DFT results

compound  space group  case  theory  remark  result
Rh  Fm$\bar{3}$m, cubic  free-standing (110) nanofilm (thickness 1.75 nm), 13-layer slab  PBEsol on rescaled r²SCAN geometries  this method missed its lab check on elements' work functions  electron work function 4.77 eV
the 180° domain wall on (31-40) in wurtzite ZnSe  -  an IDB* with a kink every 3½ cells, whose step moves those kinks  DFT-PBEsol  not checked against measurements  domain wall formation energy per unit area 151.1 mJ/m²; barrier to domain-wall propagation by one step, whole wall moving together 61.8 mJ/m²; difference in polarization between the domains on either side of the wall 116.8 μC cm⁻²
gaseous ZnCp⁺  -  singlet, cation of: (cyclopentadienyl)zinc  ωB97X-D3(BJ)  -  zinc–carbon distance (centre to ligand) 2.143 Å
hydroxylated monoclinic HfO2(-111), with 2.3 terminal OH and 2.3 bridging OH per nm²  -  C atom (bonded to F and 2 C, and to Hf of the surface) of intact adsorbed hexafluorobutadiene, coverage 0.76 per nm²  HSE06 ΔSCF on r²SCAN+rVV10 geometries  not checked against measurements; a bond of the surface opens  core-level C 1s binding-energy shift (relative to C bonded to 2 C and F in gaseous C4F6) -3.30 eV
(2×1)-reconstructed Si(100) carrying one Br on every dimer atom  -  etch step (*Si)2(*SiBr)SiBr + HBr(g) → (*Si)2SiBr2 + *SiHBr (HBr breaking the Si-Si dimer bond), 1.18 nm² surface cell  transition-state theory on HSE06-D3(BJ)//r²SCAN+rVV10  r2SCAN+rVV10 missed its lab check on barriers  log10 of the rate per vacant site in s⁻¹ for barrier crossing from the gas phase, 1 Torr and 25 °C -28.0; log10 of the rate per vacant site in s⁻¹ for barrier crossing from the gas phase, 1 Torr and 250 °C -14.9; log10 of the rate per vacant site in s⁻¹ for barrier crossing from the gas phase, 1 Torr and 600 °C -7.8; log10 of the rate constant (s⁻¹) from the adsorbed state at 25 °C -22.6; log10 of the rate constant (s⁻¹) from the adsorbed state at 250 °C -8.2
RhSi  Pnma  Si vacancy  PBEsol + transition-state theory with r²SCAN vibrations  the same calculation in r2SCAN missed its lab check on diffusion in compounds  lg D of the migrating defect in the [001] direction (c axis), D in cm² s⁻¹, 300 °C -16.7
a free-standing (101) film of 6 cation layers cut from tetragonal (P42/nmc) Hf0.5Zr0.5O2  -  indexed on a 3.6 × 3.6 × 5.2 Å cell, Hf and Zr in alternate planes, bare, doped with 2 La for Hf and 1 O vacancy per 45 Å² cell, dopants in the second cation layer  one-shot HSE06 on r²SCAN+rVV10 orbitals and geometries  the same calculation in r2SCAN+rVV10 missed its lab check; the doped film is only metastable; includes the doped film's leaving its phase with the dopants in the middle  E$_{seg}$(La) relative to mid-slab sites (negative if the segregated site is preferred) 0.094 eV per La
hydroxylated wurtzite ZnO(0001) with 5.6 bridging OH per nm², after replacing 5.5 OH per nm² by F  -  removal of one surface atom as ZnF2(g), 1.08 nm² surface cell  r²SCAN+rVV10  not checked against measurements; an upper bound; the polar slab has an unscreened field  removal energy at the easiest site found, with any ligands taken from the surface 4.14 eV
gas-phase dissociative ionization e⁻ + Ru(allyl)I(CO) → RuI(CO) + allyl⁺ + 2 e⁻  -  -  r²SCAN-D4//ωB97X-D3(BJ)  not checked against measurements; a ground state's spin is unsure  thermochemical threshold at 0 K 11.67 eV
reactant complex of the gas-phase abstraction Cu(iPr-amd) + CH3 → Cu(CH3CH(CH3)NC(CH3)NC(CH3)CH3) + CH4  -  doublet; iPr-amd: N,N'-diisopropylacetamidinate  PBE0-D3(BJ)//ωB97X-D3(BJ)  not checked against measurements  H(298 K) − ΣH(free reactants, 298 K) -119.7 kJ/mol
all-amorphous HfO$_2$-on-In$_3$GaZn$_2$O$_8$ stack  -  Zn atom (bonded to 3 O at 1.85 to 1.93 Å; 2.9 Å from the defect's centre; 1.5 Å into the amorphous In3GaZn2O8 from the interface) at an O vacancy with added H (charge +3; 0.3 Å into the amorphous HfO2 from the interface) in a stack  HSE06 ΔSCF  atoms' shifts narrowly missed their lab check; one small model of the interface; includes a wider rearrangement of the stack; atoms move off their sites; the passivant doesn't stay bonded at the defect  Zn 2p core-electron binding energy shift (ΔCEBE), zeroed at the interior average of the amorphous In$_3$GaZn$_2$O$_8$ film without the defect 1.45 eV
SiO$_2$(101) (α-cristobalite, 4.9 NH$_2$/nm²)  -  band of the symmetric N-H stretch of NH2 bonded to Si (4 modes per cell) at the reacting site after the step N-H* + HfCl4 → N-HfCl3* + HCl, cell area 1.6 nm²  r²SCAN+rVV10  such values missed their lab check in r2SCAN+rVV10; one of several forms of this termination; the product may have lower forms  harmonic vibrational frequency (intensity-weighted average) 3468 cm⁻¹; anharmonic wavenumber ν̃_anh (Morse approximation) 3305 cm⁻¹; harmonic wavenumber ν̃ of the deuterated analogue (D instead of H) 2513 cm⁻¹